[HSEsol] VPt3Zn2, (110)-oriented slab, thickness ≈ 8 Å, indexed as {110} in the underlying tetragonal cell: computed energy gap = 0.00 eV
[DFT-HSE06] Bi3GaO6 (space group P21/c), (001) surface, 16.2 Å film: computed energy gap = 2.99 eV
[DFT-r2SCAN] Ag6NiRh2Au3 (space group Cmmm): computed energy gap = 0.00 eV
[HISS] NaLiZnO2 (1 0 0) (space group C2/m), 15.8 Å slab: computed energy gap = 4.19 eV
[DFT-HSE06] Y4ScS4 (space group I4/m), (110) surface, 11.9 Å film: computed energy gap = 0.00 eV
[HISS] ordered AlAs0.4Sb0.6 (11-20) (space group R3m), 4.2 Å slab: computed energy gap = 2.46 eV
[DFT-HSE06] L12 PdCu3 (space group Pm-3m), (311) surface, 6.6 Å film: computed energy gap = 0.00 eV; vs expt.: bulk PdCu3 (Fm-3m): band gap = 0 eV (a metal, no gap)
[DFT-HSE06] Co5Pt4 (space group I4/mmm): computed energy gap = 0.00 eV
[DFT-HSE06] Sn2HgBi2 (space group P-1), (100) surface, 13.2 Å film: computed energy gap = 0.00 eV
[DFT-HSE06] Y2PtIn, (110)-oriented slab, around 10 Å in thickness, indices relative to the ordered structure's axes, outermost In exchanged for Al: computed energy gap = 0.00 eV
[DFT-HSE06] Cu2AlInS4 (space group C2): computed energy gap = 2.15 eV
[DFT-PBEsol] Zr2WVC4, (11-20)-oriented slab, ~8 Å thick, outermost Zr replaced by Ta: computed energy gap = 0.00 eV
[HSEsol+SOC] RuPdAs (space group F-43m): computed energy gap = 0.00 eV
[MS-PBEl] YB2C (space group Pbam): computed energy gap = 0.00 eV
[HISS] ordered Mg0.5Zn0.5S (0 0 1) (space group Pnma), 6.9 Å slab: computed energy gap = 4.38 eV
[HSE03] TiV2C2 (space group R-3m): computed energy gap = 0.00 eV